{"formula": "Co4Pt3Pd", "sg": "P4/mmm", "case": "Ir_{Pt} (site 1 of 2), 8.33% Ir", "xc": "TM", "density of states within about 0.4 eV of the Fermi level [states/eV per atom]": 1.027, "spin polarisation near the Fermi level [%]": -53.96, "net spin moment of the cell [μB]": 36.35, "largest spin moment on one atom [μB]": 1.953}
{"formula": "Fe4PtNi3", "sg": "P4/mmm", "xc": "r2SCAN+rVV10", "density of states within about 0.4 eV of the Fermi level [states/eV per atom]": 0.624, "spin polarisation near the Fermi level [%]": -55.36, "largest spin moment on one atom [μB]": 3.023}
{"formula": "MgNi2AuN", "sg": "P4/mmm", "xc": "r2SCAN+rVV10", "density of states within about 0.4 eV of the Fermi level [states/eV per atom]": 0.605}
{"formula": "CaNbIr2Zn", "sg": "F222", "xc": "HSE", "density of states within about 0.4 eV of the Fermi level [states/eV per atom]": 0.383}
{"formula": "CaFe4Sb12 skutterudite", "xc": "GGA-PBEsol", "density of states within about 0.4 eV of the Fermi level [states/eV per atom]": 0.708, "spin polarisation near the Fermi level [%]": -44.80, "largest spin moment on one atom [μB]": 0.542}
{"formula": "YIn3N4", "sg": "Pm-3m", "xc": "r2SCAN+rVV10", "density of states within about 0.4 eV of the Fermi level [states/eV per atom]": 0.129}
{"formula": "Ti4Nb4Rh", "sg": "I4/mmm", "xc": "SOGGA", "density of states within about 0.4 eV of the Fermi level [states/eV per atom]": 1.361}
{"formula": "HfTi4Mo3Si8", "sg": "Pmm2", "case": "Ge_{Si} (site 2 of 4), 1 in 16", "xc": "GGA-PBEsol", "density of states within about 0.4 eV of the Fermi level [states/eV per atom]": 0.569}
{"formula": "Nb4Co3PtGe4", "sg": "Pm", "xc": "GGA-PBEsol", "density of states within about 0.4 eV of the Fermi level [states/eV per atom]": 0.603, "energy of mixing from NbCoGe and NbPtGe in the Pnma structure [meV/atom]": -0.471}
{"formula": "Pd2S3", "sg": "Pmmn", "case": "neutral Pd vacancy, 30-atom cell", "xc": "rVV10", "density of states within about 0.4 eV of the Fermi level [states/eV per atom]": 0.345}
{"formula": "Hf2ZrC2N", "sg": "P3m1", "xc": "GGA-PBEsol", "density of states within about 0.4 eV of the Fermi level [states/eV per atom]": 0.178}
{"formula": "Ga4NP2Sb", "sg": "Pmm2", "case": "Se substituting for Sb, 1 in 4", "xc": "LDA", "density of states within about 0.4 eV of the Fermi level [states/eV per atom]": 0.138}
{"formula": "MgScRh4", "sg": "F-43m", "xc": "WC", "density of states within about 0.4 eV of the Fermi level [states/eV per atom]": 0.862}
{"formula": "hexagonal VB2", "case": "Ga_{B}, 1 in 16", "xc": "r2SCAN+SOC", "density of states within about 0.4 eV of the Fermi level [states/eV per atom]": 0.388}
{"formula": "LaY2In6", "sg": "P6/mmm", "case": "neutral Y vacancy, 27-atom cell", "xc": "r²SCAN", "density of states within about 0.4 eV of the Fermi level [states/eV per atom]": 0.525}
{"formula": "PtPdAg14", "sg": "Amm2", "case": "neutral Pt-on-Ag antisite (site 5 of 7), 32-atom cell", "xc": "HSE03", "density of states within about 0.4 eV of the Fermi level [states/eV per atom]": 0.288}